Calculated properties

WC predicts that RhNi7 [Fm-3m] (-2.4% biaxial strain in the (001) plane) has a net magnetic moment of 0.62 μB per atom.
mBEEF predicts that tetragonal Br5Cs2IMo [I4mm, No. 107] (at the lattice parameters of Rb2MoBr5I) has a net magnetic moment of 0.22 μB per atom.